Computed values

h-BN, substitutional As impurity at the B site by r2SCAN+rVV10 with HSE06 band edges (remark: such peaks were too low in GaN) => emission peak energy for radiative electron capture in charge state +1 3.93 eV
zinc-blende SiC, substitutional Be impurity at the Si site, q = -1, S = 1/2, n<sub>def</sub> = 1 × 10²⁰ cm⁻³, no scattering by free electrons or holes by HSE06 (partly with r2SCAN force constants) + T-matrix and Boltzmann transport (remark: the same calculation in r2SCAN missed its lab check on dopants that give free carriers; the defect's scattering is probably a little low; leaves out scattering by the defect's spin or reorientation; from a small supercell, whose images affect the defect strongly) => average phonon-defect scattering rate at 2 THz due to force-constant changes only 0.21 ns⁻¹, average phonon-defect scattering rate at 3 THz due to force-constant changes only 1.2 ns⁻¹, average phonon-defect scattering rate at 4 THz due to force-constant changes only 4.7 ns⁻¹, average phonon-defect scattering rate at 6 THz due to force-constant changes only 88 ns⁻¹, average phonon-defect scattering rate at 8 THz due to force-constant changes only 88 ns⁻¹, average phonon-defect scattering rate at 12 THz due to force-constant changes only 79 ns⁻¹
an isolated pair of neutral Mo and I atoms, lowest electronic state found, relative to the separate atoms by scalar-relativistic CCSD(T) (remark: not checked against measurements) => pair potential V(r) at r = 0.35 Å 8587.2 eV, pair potential V(r) at r = 0.4 Å 5909.6 eV, pair potential V(r) at r = 0.45 Å 4257.3 eV, pair potential V(r) at r = 0.5 Å 3170.3 eV, pair potential V(r) at r = 0.6 Å 1824.8 eV, pair potential V(r) at r = 0.7 Å 1057.7 eV
Hf<sub>0.5</sub>Zr<sub>0.5</sub>O<sub>2</sub>:B (12.5 cat%) in the monoclinic P21/c phase with compensating V_O on 3.12% of sites, fully relaxed, single Hf<sub>14</sub>Zr<sub>14</sub>B<sub>4</sub>O<sub>62</sub> SQS by HSE06 on r2SCAN+rVV10 geometries (remark: not checked against measurements) => HOMO offset relative to the polar orthorhombic Pca2_1 phase, with levels aligned at the anions -0.21 eV, conduction-band-minimum shift from the polar Pca21 phase's value, anion-aligned 0.00 eV